1. interstitial H near the interface of amorphous ZrO2 on amorphous Al2O3, 1.4 Å into the amorphous Al2O3 from interface 2, bonded to 1 O at charge +1, bonded to 1 Zr at charge -1: HSE06 hybrid DFT (remark: one site in one model; a metastable level; includes a wider rearrangement of the stack; the H stays a proton, with its electrons on the stack's own atoms; its depth differs with its charge; this method missed its lab check) E(+1/0) − EV, with EV of amorphous ZrO2 4.84 eV, trap depth below the conduction band of amorphous ZrO2, +1/0 transition 0.22 eV, E(+1/0) − EV, with EV of amorphous Al2O3 4.49 eV, trap depth below the conduction band of amorphous Al2O3, +1/0 transition 0.95 eV
2. near-interfacial V_O in an amorphous ZrO2/SiO2 bilayer, both layers amorphous, 4-coordinated site (all Zr) in amorphous ZrO2, 3.0 Å away from interface 2: TASK (remark: one site in one model; one charge is only metastable; the glass itself may hold the carrier; a lower structure may be missing; the same calculation in HSE06 missed its lab check) E(+2/+1) − EV, with EV of amorphous ZrO2 4.69 eV